Calculated properties

[PBEsol on HSE06 geometries] wurtzite GaN (P63mc), N on Ga's site, charge -2, spin 1, about C1 symmetry, nucleus: Ga with 4 N at 1.91 to 1.93 Å, 2.69 Å from the atom with the most spin (remark: the state is in doubt; the ground state is unsure): C_Q(⁶⁹Ga) = 18.7 MHz, integrated spin magnetization in the atom's Voronoi volume = 0.051 electrons
[r2SCAN on HSE06 geometries] beta-Ga2O3 (C2/m), Ca on Ga's site next to Fe on Ga's site, charge -1, spin 5/2, on the Ga site with 6 O at a mean 2.00 Å and the Ga site with 6 O at a mean 2.00 Å, about C1 symmetry, nucleus: Ga with 4 O at 1.80 to 1.86 Å, 3.33 Å from the atom with the most spin: C_Q(⁶⁹Ga) = -14.4 MHz, integrated spin magnetization in the atom's Voronoi volume = 0.013 electrons
[PBEsol on HSE06 geometries] monoclinic ZrO₂ (No. 14), (Ga(Zr) + Ga(Zr)) complex, charge -1, spin 1/2, about C1 symmetry, nucleus: Ga with 4 O at 1.91 to 1.94 Å, part of the defect, 2.61 Å from the atom with the most spin (remark: this charge is never the stable one): C_Q(⁶⁹Ga) = 31.7 MHz, integrated spin magnetization in the atom's Voronoi volume = -0.003 electrons